DFT results

solid Zn(tmeda)(OAc)2, molecular crystal, SG C2/c, 2 f.u./primitive cell
functional: rev-vdW-DF2
remark: this method missed its lab check on differences between like compounds; the molecule's bonding changes as it leaves the crystal; this functional's sublimation energies depend on the pseudopotentials
ΔE_sub (static, no vibrations): 139.4 kJ/mol
ΔH_sub(298 K) estimated as ΔE_static − 2RT: 134.5 kJ/mol
negative of the intermolecular contribution to the lattice energy (−U_inter): 153.5 kJ/mol
negative of the intramolecular strain energy in the crystal: -14.1 kJ/mol